Computed values

crystal  space group  system  functional  remark  result
InAlPAs  R3m  +1% biaxial strain in the (0001) plane, other dimensions held  hybrid DFT (HSE06)  -  calculated band gap 1.94 eV
SnPbO<sub>3</sub>  R3m  -  DFT (r2SCAN)  without LO-TO splitting  highest zone-center phonon 651 cm⁻¹